- near-interfacial V_O defect with one N atom added, a-SiO2 on a-InGaZnO4, model #2, d_int = 1.8 Å (in a-SiO2, from interface #2): DFT-HSE06 (remark: one site in one model) net spin moment (charge state -1) 0.00 μB, length of the N atom's shortest bond, to Si (charge state -1) 1.671 Å, intrinsic atomic orbital (IAO) charge of the N atom (charge state -1) -1.16 e
- regular C-C bond with added F near the interface of SiO2 on the polar faces of 4H-SiC (model 4), 4H-SiC(0001) Si-face/SiO2, interface no. 1, 1.1 Å on the semiconductor side: DFT-HSE06 (remark: one site in one model; the passivant doesn't stay bonded at the defect; the defect moves or rebonds away from this site) net spin moment (charge state +1) 0.00 μB, length of the F atom's shortest bond, to H (charge state +1) 0.939 Å, intrinsic atomic orbital (IAO) charge of the F atom (charge state +1) -0.51 e